DFT results

monoclinic LiMgCl₂Br (space group P2₁/m) by r2SCAN+rVV10 => average electron effective mass 0.38 m_0
tetragonal Sc₃PtNi₂ (space group P4/mmm), Lu on the Sc site (8-fold site), sublattice concentration 1/12 by LDA => DOS within ~0.4 eV of EF 0.673 states/eV per atom
rhombohedral BaGdO₃ (space group R3̄c) by PBEsol => DOS within ~0.4 eV of EF 0.449 states/eV per atom, spin polarization near the Fermi level 87.81 %, highest spin magnetic moment among all atomic sites 6.537 μB
tetragonal ScPd₇Ga₂ (space group I4/mmm) by r2SCAN => lattice constant a 4.045 angstrom, c-axis length 19.62 angstrom